DFT results

| Formula | Space group | System | Theory | Remark | Result |
|---|---|---|---|---|---|
| RhPtGe | F-43m | (110) surface, 6.1 Å film | PET-OMat-S (machine-learned potential) | - | surface energy 1.48 J/m² |
| Rb3LiAg2Sb2 | Pm | - | HSE06 hybrid DFT | - | b-axis length 6.081 Å; lattice constant c 6.787 Å; ρ 4.188 g/cc; mean NN distance 3.076 Å; avg. distance from Sb to its 2 NNs 2.704 Å |
| A-La2O3 | - | (10-11) surface, 11.8 Å film | r2SCAN meta-GGA | - | ionisation energy 2.23 eV |
| Ba2SrGe6 | Immm | (100) surface, 7.0 Å film | r2SCAN meta-GGA | - | mean NN distance 2.694 Å; slab thickness between the outermost nuclei 4.899 Å; closest atom–atom distance 2.396 Å |
| K2CdAsH | P21/m | gallium replacing cadmium, 1 in 8 | DSH | - | theoretical energy gap between occupied and unoccupied states 0.000 eV |
| FeIrO4 | I41md | gallium replacing iron, 1 in 4 | r2SCAN+rVV10 | doubtful: the cells may be in different spin or electronic states, so their differences needn't come from the stated change | net spin magnetic moment per cell 1.875 μ_B |
| Cu11Sb3 | Pm | neutral copper vacancy (site 2 of 11), 28-atom cell, Cu-rich | DFT (PBEsol) | - | E_form 0.00 eV |
| Ag2GeS3 | Cm | cadmium replacing silver, 1 in 12 | PBEsol+D3(BJ) | doubtful: it includes the strain energy of another functional's geometry | energy of substitution -0.46 eV |
| TaVRuAl | F-43m | (110) surface, 4.4 Å film | v2-sregTM | - | average DOS within approximately ±0.2 eV of the Fermi level 1.031 states/eV per atom; spin polarization P close to the Fermi level 21.26 %; maximum atom-resolved spin moment 1.961 μ_B |
| Ga7Al3 | C2/m | (100) surface, 22.2 Å film | r2SCAN meta-GGA | - | workfunction 4.20 eV |
| HgZn3SeTe3 | Amm2 | neutral tellurium vacancy (next to 1 Hg and 3 Zn), 32-atom cell, from the pure elements | r2SCAN meta-GGA | - | E_form 1.66 eV |
| MgCd2Cl6 | C2/m | nanosheet, 2 layers | r2SCAN+D3(BJ) | - | electron affinity (EA) 3.59 eV |